Simulation summary

Crystal; Symmetry; Theory; Remark; Alloy formation enthalpy from the P4/nmm parent compounds WO3 and WS3 [meV per atom]
W2S3O3; C2/m, No. 12; HSEsol; doubtful: the cell and its end members may not have kept one structure; 39.30